{"formula": "monoclinic Y4RhTe2Se", "sg": "P2/m, monoclinic", "xc": "r2SCAN+rVV10", "absorption of a small sphere in water (400 to 700 nm) [μm²/μm³]": 12, "absorption of a small sphere in water (700 to 1350 nm) [μm²/μm³]": 13}
{"formula": "Ca2Al(OH)6Br·2H2O", "sg": "P-1", "xc": "r2SCAN+rVV10", "energy of formation [eV per atom]": -1.79}
{"formula": "monoclinic RbMgPdCl6", "sg": "C2, monoclinic", "xc": "r2SCAN+rVV10", "net moment [μB per atom]": 0.11}
{"formula": "monoclinic ordered IrGe0.25Si0.75", "sg": "Pm, monoclinic", "xc": "r2SCAN", "volume [Å³ per atom]": 14.5}
{"formula": "tetragonal Pd2MoO6", "sg": "P4_2/mnm, tetragonal", "xc": "HSE06", "computed band gap [eV]": 0.82}
{"formula": "monoclinic Cd3In2Cl8", "sg": "C2/m, monoclinic", "xc": "r2SCAN+rVV10", "electron density of states mass [m_e]": 0.51, "effective density of conduction states at 300 K [per cm³]": 9.2e+18, "distance to the next conduction band [eV]": 0.29, "hole mass [m_e]": 2.0, "hole density of states mass [m_e]": 6.3, "effective density of valence states at 300 K [per cm³]": 4e+20}
{"formula": "TiMo2Se2S4", "sg": "P3m1", "xc": "r2SCAN+rVV10", "permittivity at 633 nm (ε1)": 13, "permittivity at 633 nm (ε2)": 4.3}
{"formula": "monoclinic Ba2CoRuO6", "sg": "C2/m, monoclinic", "xc": "r2SCAN+U", "elastic constant (C46) [GPa]": 2.9}